When aqueous-phase [NbF4(OH)(H2O)] (distorted octahedron, spin multiplicity 1) is calculated with ωB97M-V/SMD//B3LYP-D4 with no outer waters, the Nb IAO atomic charge is 2.10 e, the mean IAO partial charge on the F ligands is -0.52 e, the partial charge on the hydroxide ligand from intrinsic atomic orbital analysis is -0.19 e, the aqua ligand charge (IAO) is 0.19 e and the IAO partial charge of the most positively charged hydrogen atom is 0.455 e.